Computed values

We ran HSE06 on r²SCAN+rVV10 geometries on polar orthorhombic (Pca21) HfO2 with Y on 6.25% of the cation sites and compensating vacancies on 1.56% of the O sites (stress-free, one quasi-random Hf30Y2O63 cell) (remark: not checked against measurements) and found that its calculated E_gap (counting any defect levels) is 4.94 eV.

When a surface Al atom (bonded to 4 O, and to O of the adsorbate; 2.4 Å below the adsorbate-free surface's top heavy atom) beside reacted CO2 (turned into CHO3 (with OH from the slab, on Al)) on a-Al2O3 with OH coverage of 7.2 nm⁻² (coverage 0.90 per nm²) is calculated with PBEsol ΔSCF on r²SCAN+rVV10 geometries (remark: one small patch, and a learned potential made the glass; the surface is metastable, as it has a lower form; its calibration, in a metal, may not carry over; other products may be lower), the Al 2p3/2 core-electron binding energy (CEBE) from the adsorbate-free substrate's vacuum level on a scale anchored to one measured line is 80.00 eV.

We ran rev-vdW-DF2 on r²SCAN+rVV10 geometries on one N2 molecule in a-Si2N2O (at one cell's bottleneck, in a ring of 6 Si, 5 N and 1 O atoms, centred 1.83 Å from the nearest atom of the undisturbed glass, closest contact N to N 2.33 Å) (remark: not checked against measurements; a learned potential made the glass; for the intact gas, which may also react with the glass) and found that its permeation barrier (highest point on the lowest-barrier path through the glass, relative to the free gas) is 3.82 eV and its diffusion barrier (highest point on the lowest-barrier path through the glass, relative to the lowest-energy site) is 2.91 eV.

We ran r²SCAN+rVV10//rev-vdW-DF2 on SiBr2N(CH3)2* → SiBrN(CH3)2* + Br* on the Si-terminated Mo3Si(110) surface (remark: not checked against measurements) and found that its ΔEr (each adsorbed species calculated separately) is -0.09 eV.

We ran PW6B95-D3(BJ)//ωB97X-D3(BJ) on the formation of Cu(CH3N(CH3)CHCH(CH3)O)(dmap) and H2 from Cu(dmap)2 and atomic hydrogen by gas-phase abstraction (dmap: 1-dimethylamino-2-propoxide) (remark: the same calculation in ωB97M-V missed its lab check on transition metals' reaction enthalpies) and found that its molar reaction enthalpy ΔrH at T = 298 K is -89.0 kJ mol⁻¹.

When La on B's site in zinc-blende BP (F-43m) is calculated with HSE06, the highest thermodynamically stable charge state is 1 e and the minimum stable charge state is 0.00 e.

When the gas-phase dissociative electron attachment e⁻ + HfH(NMe2) → Hf(NMe2) + H⁻ is calculated with B2GP-PLYP-D3(BJ)//ωB97X-D3(BJ) (remark: not checked against measurements; the spin-orbit correction may lower a closed shell slightly too much), the thermodynamic energy threshold E_thr at 0 K is 2.33 eV.

When the reaction CH3CHCH2* → CH3CHCH* + H* on Al/Co-terminated CoAl(110) is calculated with harmonic transition-state theory on RPBE//rev-vdW-DF2, the log10 of the forward rate constant in s⁻¹ at 200 °C is 11.2, the log10 of the forward rate constant in s⁻¹ at 300 °C is 11.6, the log10 of the forward rate constant in s⁻¹ at 400 °C is 11.9, the log10 of the reverse rate constant in s⁻¹ at 300 °C, per site at unit coverages is 8.3 and the base-10 logarithm of the reactive sticking coefficient at 300 °C is -2.6.

When a Pca2_1 HfO2 (110) slab in vacuum (8 cation layers) (polar axis c, with 1 HF taken up on each face per 36 Å² cell) is calculated with LDA on r²SCAN+rVV10 geometries (remark: not checked against measurements; sensitive to the arrangement of H), the magnitude of the vacuum-level step across the film is 0.01 eV.

When regular network O atom close to the interface in model 2 of amorphous SiO2 on amorphous InGaZnO4 (0.5 Å into the amorphous SiO2 from interface 2, total charge +1, reaction: O-H → H on another O, sought towards the channel's middle) is calculated with r2SCAN (remark: one path at one site in one model; the start is hardly a minimum; only H's modes are counted, with one too many at the saddle; not checked against measurements), the zero-point energy contribution to the forward reaction barrier for hydrogen (¹H) is -0.032 eV, the ΔZPE of the forward barrier for D is -0.023 eV, the ΔE_ZPE,rev (H) is -0.051 eV, the ΔE_ZPE,rev (D) is -0.036 eV, the reaction-energy shift from zero-point motion for ¹H is 0.019 eV and the zero-point energy contribution to ΔE of reaction, with deuterium is 0.013 eV.

When oxygen vacancy near the a-ZrO2/a-Al2O3 interface (4.1 Å into the amorphous ZrO2 from interface 2, at a site bonded to 3 Zr) is calculated with HSE06 (remark: one site in one model; this method missed its lab check), the a_iso (91Zr, atom with the most spin, q = +1) is 23.6 MHz.

We ran r²SCAN+rVV10 with HSE06 band edges on interstitial B in zinc-blende GaSb (F-43m) (in the growth that favours it most, with chemical potentials relative to the elements of 0 eV for B) (remark: an unsure finite-size correction; a lower state may be missing; not checked against measurements) and found that its defect formation energy ΔHD,q (q = -1, EF = EV) is 4.35 eV.

When the reaction Si-CH3 + NH3 → Si-NH2 + CH4 of one molecule with one Si-CH3 bond in porous low-k organosilicate glass (SiCOH) with two methyl groups per three Si atoms (simulated as Si27C18O45H54) (mean over 3 typical bonds) is calculated with rev-vdW-DF2 on r²SCAN+rVV10 geometries (remark: barely checked against measurements; the glass is a bond-switching model; probably about 0.2 eV too low, to judge by coupled cluster on molecules), the energy of the transition state with respect to the separated reactants (free molecule and glass) is 2.12 eV and the activation energy Ea from the lowest-energy pre-reaction state at the bond is 2.43 eV.

We ran transition-state theory on r²SCAN+rVV10 on the reaction Al-O + NH3 → Al-NH2 + H-O of one molecule with one Al-O bond in a-HfAl2O5 (at one 1.8 Å bond picked for a low transition state, with the attacked Al bonded to 4 O, and the leaving O to 3 Al at angles of 120° and 131° to the bond) (remark: not checked against measurements; a learned potential made the glass; other bonds change too; the search is unsure in glasses with a metal; includes the molecule's move from another atom, where it may react more easily; no tunnelling or back reaction) and found that its log10 of the first-order rate constant in s⁻¹ at 400 °C for a molecule adjacent to the bond is 11.7 and its log10 of the first-order rate constant in s⁻¹ at 900 °C for a molecule adjacent to the bond is 12.4.

When gaseous Mo(C4H6)(CO)4 (name: (butadiene)tetracarbonylmolybdenum) is calculated with ωB97X-D3(BJ), the length of the shortest bond between central Mo and ligand C is 2.007 angstrom, the longest center-to-ligand Mo–C distance is 2.383 angstrom, the C-Mo-C bond angle (min.) is 83 deg, the widest C–Mo–C angle is 163 deg, the smallest C-Mo-C4H6 angle is 97 degrees and the largest C-Mo-C4H6 angle is 131 degrees.

We ran r²SCAN + Landauer transport on the interface between bcc Mo(110) and B20-type CoSi(001) (listed from the bottom up, matched at 8:3 surface cells, strained by up to 2.2%, each crystal's close-packed rows turned from the last one's by 10°) (remark: this method missed its lab check on sharp joins of pure metals; an idealized interface; sensitive to the cell, as the crystal has few channels) and found that its AR is 23.6 fΩ m², its electron reflection coefficient R (mean), bottom Mo side incidence is 97.3 %, its R̄ (incident from the upper CoSi) is 51.5 % and its conductance per area from the Landauer formula is 0.03156 ×10¹⁵ S/m².